## InAlP2 (indium aluminum phosphide) (P3m1), (11-20) surface, 10.0 Å film
PET-OMat-S (machine-learned potential) results
surface energy γ: 0.60 J/m²

## NaFeAs (sodium iron arsenide) (P4/nmm), (100) surface, 9.8 Å film
MACE-MPA-0 (machine-learned potential) results
surface energy γ: 0.68 J/m²

## Zr4PtZn (C2/m), (100) surface, 21.7 Å film
PBEsol results
surface energy γ: 2.19 J/m²

## ZnWO4 (P2/c), (010) surface, 11.4 Å film
CHGNet 0.3.0 (machine-learned potential) results
surface energy γ: 0.29 J/m²